DFT results

We ran hybrid DFT (HSE06) on the complex formed by tantalum on the hafnium site and aluminum on the zirconium site (Ta<sub>Hf</sub>–Al<sub>Zr</sub>) in HfZrO<sub>4</sub> (Pc) (polar orthorhombic phase, Hf and Zr in alternate (001) planes, charge -1, spin 1/2, about C1 symmetry, nucleus: Ta with 7 O at 2.01 to 2.29 Å, part of the defect and with the most spin) (remark: transition-metal guests' couplings missed their lab check; much of the isotropic part may be the PAW potential's error; the PAW potential made test molecules' isotropic parts too large; the orbital term is left out, and may be large; the isotropic part lacks core polarization; in a test radical the isotropic part was over 25% off the all-electron value) and found that its Fermi contact term of the ¹⁸¹Ta hyperfine coupling is -471 MHz.